Crystal & Symmetry & Case & Method & Remark & Result \\
\hline
chromium iron bromide CrFeBr$_6$ & - & ultrathin sheet, in-plane ε$_{xx}$ = ε$_{yy}$ = +1.6% & PBE & not the ground state & largest spin moment on one atom 3.804 μB; energy relative to the unstrained cell 2.587 meV/atom; mean in-plane stress, positive in tension 0.541 N/m \\
silver chromium dioxide & C2/m & +1.5% biaxial strain in (010), no Poisson relaxation & LDA & - & largest spin moment on one atom 2.837 μB \\
FePb$_2$AsO$_6$ & Fm$\bar{3}$m & at p = 5 GPa & r2SCAN & - & largest spin moment on one atom 4.076 μB \\
La$_3$GdPt$_4$Bi$_4$ intermetallic & P$\bar{4}$3m & - & PBE & - & largest spin moment on one atom 6.958 μB \\
gadolinium yttrium rhodium boride Gd$_2$Y$_6$Rh$_5$B$_{12}$ & C2/m & - & PBE+U & - & largest spin moment on one atom 6.910 μB \\
vanadyl molybdate & - & ultrathin sheet, in-plane uniaxial ε = -1%, ⊥ shortest lattice translation & r2SCAN & doubtful & largest spin moment on one atom 0.630 μB \\
Cs2NiP2O7 & Cc & - & PBE+U & - & largest spin moment on one atom 1.800 μB \\
Ti9Co2P4 & P4/mbm & - & PBE & - & largest spin moment on one atom 0.000 μB \\